First-principles data

r2SCAN meta-GGA run on BiBa2SbO6 in C2/m, species: O2 finished: energy to give off O2 = 4.97 eV per molecule, mass that the first step gives off as O2 = 3.4 %